Crystal & Space group & System & Theory & Result \\
\hline
In3BN4 & No. 215 & at 3 GPa & DFT (LDA) & density of states within about 0.2 eV of the Fermi level 0.033 states/eV per atom \\
Mo2AlRh & No. 139 & - & DFT-PBEsol & density of states within about 0.2 eV of the Fermi level 0.607 states/eV per atom; mean Fermi velocity 5.356 10⁵ m/s; Drude plasma energy (mean over directions) 6.238 eV; Drude plasma energy (in the basal plane) 6.535 eV; Drude plasma energy (along c) 5.597 eV; resistivity times mean free path, ρλ (mean over directions) 8.199 10⁻¹⁶ Ω m² \\
2H-gold & - & - & DFT-PBEsol & density of states within about 0.2 eV of the Fermi level 0.297 states/eV per atom \\
BaSrNb2O6 & No. 225 & at 5 GPa & TM & density of states within about 0.2 eV of the Fermi level 0.240 states/eV per atom \\
Sb3AlNAs3 & No. 8 & at the lattice parameters of In3AlNAs3 & HSEsol & density of states within about 0.2 eV of the Fermi level 0.277 states/eV per atom \\
Hf3C2F & No. 164 & - & HSE12s+SOC & density of states within about 0.2 eV of the Fermi level 0.246 states/eV per atom \\
MgTaRh2 & No. 123 & - & DFT-PBEsol & density of states within about 0.2 eV of the Fermi level 0.754 states/eV per atom; mean Fermi velocity 3.920 10⁵ m/s; shear modulus (Hill average) 57.93 GPa; Young's modulus (Hill average) 152.0 GPa; elastic constant C11 194.5 GPa; elastic constant C12 97.62 GPa \\
MoWGe4 & No. 65 & - & DFT-PBEsol & density of states within about 0.2 eV of the Fermi level 0.264 states/eV per atom \\